Simulation summary

dried a-SiO2 with strained, exposed Si atoms and 1.4 free OH groups per nm², C atom (bonded to 3 H and C; 0.9 Å above the adsorbate-free surface's top heavy atom) of intact adsorbed iPrOH, 0.69 nm⁻² coverage by PBEsol ΔSCF on r2SCAN+rVV10 geometries (remark: not checked against measurements; one small patch, and a learned potential made the glass; the surface is metastable, as it has a lower form; at best metastable, as a reacted form is lower) => core-level C 1s binding-energy shift (relative to C bonded to 3 H and C in gaseous iPrOH) 0.60 eV